DFT results

formula	case	functional	remark	electronic contribution to the reaction energy [eV]	Δ$_{r}$G at 200 °C, p$_{i}$ = 1 bar for every gas [eV]	Δ$_{r}$G at 300 °C, p$_{i}$ = 1 bar for every gas [eV]	Δ$_{r}$G at 400 °C, p$_{i}$ = 1 bar for every gas [eV]
the reaction W(CH3)6(g) + 6 HCOOH(g) → W(s) + 12 CO(g) + 15 H2(g)	-	RPBE//rev-vdW-DF2	this method missed its lab check, putting depositions too far uphill	12.00	-3.94	-6.56	-9.21
reaction Cu(hfac)(vtms)(g) + 1/2 HCOOH(g) → Cu(s) + Hhfac(g) + vtms(g) + 1/2 CO2(g)	Hhfac: hexafluoroacetylacetone (enol), hfac: hexafluoroacetylacetonate, vtms: vinyltrimethylsilane, SiC5H12	r2SCAN+rVV10//rev-vdW-DF2	this method missed its lab check, putting depositions too far uphill	0.04	-0.83	-1.00	-1.17